Calculated properties

Within PBE, Ru3NiSi4 [R3] is found to have a mean atomic volume of 13 Å3/atom.

NaLiTa2O6 [R3] (-3% uniaxial strain along [11-20]) was studied in PBE, where its strain energy equals 6.508 meV per atom and its longitudinal stress in uniaxial tension (+) or compression (−) equals -5.717 GPa.

VFeSb [F-43m] (on the lattice of NbFeSb) was studied in LDA, where its largest on-site spin moment equals 0.000 Bohr magnetons, its arithmetic mean of the Voigt and Reuss shear moduli equals 47.81 GPa, its Hill-averaged Young's modulus equals 127.9 GPa, its elastic constant C$_{11}$ equals 241.6 GPa and its elastic constant C$_{12}$ equals 76.79 GPa.

KSc$_{2}$AgSe$_{4}$ [P2/m] was studied in PBEsol, where its directional harmonic mean hole mass ⟨1/m$_{h}$*⟩⁻¹ equals 0.339 mₑ.

Within PET-OMAD-S (machine-learned potential), Ge3C2Si [P63/mmc] is found to have a bulk modulus K of 99 GPa.

BaPbHfZrO$_{6}$ [Pmmm] (-2% [010] uniaxial strain) was studied in r2SCAN, where its strain energy equals 4.304 meV per atom and its longitudinal stress in uniaxial tension (+) or compression (−) equals -4.764 GPa.

Within r2SCAN, HfTiN2 [P4/mmm] is found to have a mean atomic volume of 11 Å3/atom.

MoP2 [C2/m] (+1.5% biaxial strain in the (001) plane) was studied in PET-OMAD-S (machine-learned potential), where its mean atomic volume equals 15 Å3/atom.